Simulation summary

According to r2SCAN+rVV10, a K2S(111)/MgBe2N2(0001) stack has a work of separation of 0.246 J/m², a shortest distance across of 3.21 Å and an interface dipole of -0.479 eV.

At the r2SCAN+rVV10 with HSE06 band edges level, CaHCl(001) contacted by LaBi(100) (remark: this method failed a lab check: a barrier's change between two metals on one substrate) shows an electron barrier of 1.20 eV and a hole barrier of 3.72 eV.

According to r2SCAN+rVV10, a Zn(0001)/cubic ZnS(110) stack, fit 4 (remark: this method failed a lab check: work of separation) has a work of separation of 0.377 J/m².

At the r2SCAN+rVV10 level, the TaN(100)/1L-MoSSe (S side down) junction shows a unrelaxed work of separation of 1.71 J/m², a spacing of 2.60 Å, a work function of the contact of 3.14 eV and a change of vacuum level on adding the sheet of 0.967 eV.

At the r2SCAN+rVV10 level, a WSi2(001)/MoSi2(001) stack shows a work of separation of 5.73 J/m², a shortest distance across of 2.61 Å and a contact potential of 0.00734 eV.

At the HSE06 hybrid DFT level, MgHg2ZnS4 (space group Pmn21) shows a computed band gap of 1.9 eV.

At the r2SCAN+rVV10 level, a Ta2GaC(0001)/MgF2(101) stack shows a shortest distance across of 2.20 Å and an interface dipole of 0.944 eV.

According to r2SCAN+rVV10 with HSE06 band edges, ZnO(10-10) on a CdP2(100) substrate, fit 3 has a valence offset (film less substrate) of -1.75 eV and a conduction offset (film less substrate) of -1.34 eV.

At the r2SCAN meta-GGA level, the (111) face of Er4Ir7Ga6 (space group Im-3m) shows a surface energy of 1.6 J/m2.

According to r2SCAN+rVV10, a BeO(10-10)/PdP2O6(210) stack has a work of separation of 0.901 J/m², a shortest distance across of 1.58 Å and an interface dipole of -0.826 eV.

According to r2SCAN meta-GGA, the (301) face of Hf10NiSnSb4 (space group I422) (ISPIN = 1) has a surface energy of 1.6 J/m2.

At the r2SCAN+rVV10, for its lowest face level, c-BN shows a surface energy of 3.25 J/m² and an ionisation energy of the face of 6.08 eV.